DFT results

formula  space group  system  method  remark  result
monoclinic HfO2(-111) hydroxylated to 2.3 bridged and 2.3 terminal OH groups/nm²  -  surface Hf atom (bonded to 6 O, and to I of the adsorbate; 1.9 Å below the adsorbate-free surface's top heavy atom; one of 2 alike) beside the adsorbed product of the step O-H* + HfI4 → O-HfI3* + HI, at a coverage of 0.76/nm²  PBEsol ΔSCF on r2SCAN+rVV10 geometries  its lab check passed, but had no case like this; its calibration, in a metal, may not carry over; the product may have lower forms; less sure for a transition metal in a compound  Hf 4f7/2 XPS binding energy referred to the vacuum level of the surface before adsorption and calibrated to a single measured peak 20.99 eV
(0001)-oriented LaF3 surface  -  top La atom (originally bonded to 9 F) carrying 3 Me2amd (the surface has 3 F fewer; Me2amd = N,N'-dimethylacetamidinate), 1.33 nm² surface cell  r2SCAN+rVV10  a state may be metastable; crowded by its periodic images  Bader net atomic charge (NAC) of La 2.34 e; total Bader charge of the ligands -1.99 e; Δz of the La atom (positive outward) 0.38 angstrom; shortest La–surface bond length 2.45 angstrom; CN of La to the surface (remaining bonds, excluding ligands) 7
a-SiO2 with a surface OH coverage of 4.1 per nm²  -  reaction Ru(PhEt)(Et-chd) → Ru(PhEt)* + Et-chd (Ru(PhEt)(Et-chd) = (1-ethyl-1,4-cyclohexadiene)(ethylbenzene)ruthenium) at a full inhibitor layer of bis(dimethylamino)dimethylsilane (bound by SiMe2(NMe2)2 + H* → SiC4H12N* + C2H7N; 2.1 per nm²), less one molecule per cell,, 1.45 nm² supercell  r2SCAN+rVV10  not checked against measurements; one patch of a glass that a learned potential made; other bonds change too; the reference layer relaxed to a lower form; the slab has a lower form  energy of the adsorbed products relative to the separated reactants 0.82 eV; ΔEr for non-interacting reactants going to non-interacting products 2.49 eV
HfO2 (polar orthorhombic Pca2₁) doped with Sr on 3.12% of the cation sublattice and charge-balanced by vacancies on 1.56% of O sites  -  -1% biaxially strained (111) film, disorder represented by a single Hf31SrO63 SQS, concerted polarization flip via Pbcm as the oxygens pass between cations from one side of their plane to the other  HSE06 on r2SCAN+rVV10 geometries  -  calculated E_gap (at the transition state) 5.00 eV
bare Mo(110) surface  -  reaction Hf(OiPr)4 → Hf(OiPr)3* + OiPr* (Hf(OiPr)4 = tetraisopropoxohafnium), supercell area 1.54 nm², p_gas = 10 Pa  transition-state theory on optB88-vdW//r2SCAN+rVV10  r2SCAN+rVV10 missed its lab check on sticking probabilities; the product can fall back, so it assumes a further step that takes 1 s  log10(r_net / s⁻¹) per site at 150 °C, competing reactions neglected 3.8; log10(r_net / s⁻¹) per site at 250 °C, competing reactions neglected 3.4; log10(r_net / s⁻¹) per site at 350 °C, competing reactions neglected 3.1; log10(r_net / s⁻¹) per site at 450 °C, competing reactions neglected 2.9
TiN (titanium(III) nitride)  Fm-3m  dissolved Zn, chemical potentials bounded by the elemental phases or spontaneous vacancy formation, competing compounds not considered  optB86b-vdW on r2SCAN geometries  the same calculation in r2SCAN missed its lab check  equilibrium activation energy Q for diffusion via N vacancies in the Ti-rich limit, measured from its lowest-energy site 3.69 eV; activation energy for N-vacancy-mediated diffusion at equilibrium under N-rich conditions, referenced to the most stable site 11.24 eV
EI fragmentation Fe(C2H4)(CO)3 + e⁻ → [CO]⁺ + Fe(C2H4)(CO)2 + 2e⁻ (gas phase)  -  -  PBE0-D3(BJ)//ωB97X-D3(BJ)  not checked against measurements; a ground state's spin is unsure  0 K thermochemical threshold energy 15.15 eV
InMgLi2  Fm-3m  at the r2SCAN equilibrium geometry  HSE06 + Boltzmann transport with a constant relaxation time  the same calculation in r2SCAN missed its lab check on Hall coefficients for a constant mean free path  initial slope dρ_H/dB of the ordinary Hall resistivity at 295 K (negative if electron-like) 0.954 ×10⁻¹⁰ m³/C
amorphous TiO2 with 4.1 OH per nm²  -  reaction [C6H6N]* + MoO2Cl2 → Cl* + [C6H6N]MoO2Cl at a full inhibitor layer of aniline (bound by aniline + OH* → C6H6N* + H2O; 2.7 per nm²), 1.46 nm² cell  rev-vdW-DF2//r2SCAN+rVV10  not checked against measurements; one patch of a glass that a learned potential made  energy of the adsorbed products relative to the separated reactants -0.86 eV; ΔEr for non-interacting reactants going to non-interacting products -0.14 eV
amorphous InGaZnO4 (cooled at 3 K/ps)  -  Zn atom (neighbours O at 1.89, 1.91, 1.98 and 2.09 Å; nearest metal Zn at 2.68 Å), defect-free, quenched sample 2  HSE06 ΔSCF on r2SCAN geometries  not checked against measurements; a learned potential made the glass  zinc 2p core-level binding energy minus its mean value in the film without defects -0.49 eV
Co (cobalt metal)  P63/mmc  randomly placed Si atoms on Co sites, 6.2 for every 100 sites of the host lattice, starting from ferromagnetic order  GGA-PBEsol  -  typical nearest-neighbour Si–Si separation 3.18 angstrom; typical nearest-neighbor distance from Si to Co 2.40 angstrom; typical nearest-neighbour Co–Co separation 2.42 angstrom
surface-hydroxylated m-ZrO2(-111) (4.5 OH_br/nm²)  -  O atom (bonded to Ru, and to Zr of the surface; one of 2 alike) of intact adsorbed RuO4, at a coverage of 0.75/nm²  HSE06 ΔSCF on r2SCAN+rVV10 geometries  its lab check passed, but had no case like this; a bond of the surface opens; less sure, as electrons probably drifted into a level that the hole pulls down  O 1s XPS binding energy referred to the vacuum level of the surface before adsorption and calibrated to a single measured peak 535.44 eV; binding energy offset of the oxygen 1s photoemission peak from the substrate's own peak 0.80 eV